We ran r2SCAN+U+rVV10 on Sr2CrCl6 (space group P21/c) and found that its hole eff. mass (b direction) is 14 m_0 and its effective mass of holes in a direction inclined at 10° to [10−1] is 30 m_0.

When LaGeSi (space group Immm) is calculated with DFT (r2SCAN), the ratio of absorption cross-section to particle volume for a small sphere suspended in water at wavelengths of 400 to 700 nm is 16 μm²/μm³ and the ratio of absorption cross-section to particle volume for a small sphere suspended in water at wavelengths of 700 to 1350 nm is 5.6 μm²/μm³.

When Ca2CoIrO6 (space group P21/c) is calculated with r2SCAN+U, the elastic shear modulus is 65.4 GPa, the Young's modulus (Y) is 171 GPa, the transverse contraction ratio is 0.31, the density is 6.18 g/cm³, the incompressibility K is 151 GPa and the AU is 0.13.

We ran DFT (r2SCAN) on SrMgAg2Al (space group I-4m2) and found that its R at λ = 450 nm is 64 %, its R at λ = 550 nm is 78 %, its R at λ = 633 nm is 83 % and its R at λ = 650 nm is 82 %.

We ran r2SCAN+rVV10 on K2CeSnSe4 (space group P2/m) and found that its net magnetic moment μ is 0.00 Bohr magnetons per atom.

When Fe2AuAl (space group I4/mmm) is calculated with DFT (r2SCAN), the L* value is 80, the a* (CIELAB colour) is 2, the b* is 8 and the chroma C* is 8.

When SrAg3Au8 (space group R3m) is calculated with DFT (r2SCAN), the avg. Bader charge (Sr) is 1.46 e, the avg. Bader charge (Ag) is 0.21 e and the avg. Bader charge (Au) is -0.26 e.

When Ag4SF2 (space group P21/m) is calculated with DFT (r2SCAN), the R at λ = 450 nm is 27 %, the R at λ = 550 nm is 24 %, the R at λ = 633 nm is 24 % and the R at λ = 650 nm is 24 %.

When Fe7Sb10O18Br8 (space group P-1) is calculated with r2SCAN+U+rVV10 shifted to the HSE06 gap, the calculated E_onset − Eg is 0.70 eV, the absorption threshold for vertical transitions at α = 10 μm⁻¹ is 4.09 eV, the α at 589 nm (direct transitions only) is 0.00 per μm and the ideal solar cell efficiency for a 0.5 μm thick absorber with direct absorption only is 3.7 %.

When Ba2Pd5Au12 (space group R-3m) is calculated with DFT (r2SCAN), the ε1 at 633 nm is -1.2 and the imaginary part of the relative permittivity at 633 nm is 17.

When CeBeGeH (space group P4/nmm) is calculated with hybrid DFT (HSE06), the calculated bandgap is 0.00 eV.

We ran r2SCAN+U on LiCoP2O7 (space group P21) and found that its volume per atom is 11.6 A^3/atom.

When C22H16N2O8 (space group P-1) is calculated with r2SCAN+rVV10, the E_form is -0.34 eV per atom.

We ran DFT (r2SCAN) on AgZn6Ga12 (space group R-3) and found that its resistivity–mean free path product along the worst axis is 15.6 ×10⁻¹⁶ Ω m².

We ran r2SCAN+rVV10 on Rb4La3CeS8 (space group R-3m) and found that its net magnetic moment μ is 0.06 Bohr magnetons per atom.

We ran DFT (r2SCAN) on SrRu4Ge6 (space group I-42m) and found that its wavelength of the dip in reflectivity is 650 nm and its reflectivity at the dip wavelength is 41 %.